Calculated properties

[r²SCANh] Sr3MgZr4(AsO4)8 (Cm): average volume per atom = 14 Å3/atom